DFT results

Calculations on NbRh5 [Cmmm, #65] (+2.4% (001) biaxial strain) with r²SCAN yield a mean density of states in a window of roughly ±0.2 eV centred on EF of 0.828 states/eV per atom, an E_strain of 21.05 meV per atom and a mean biaxial stress (tension positive) of 9.248 GPa.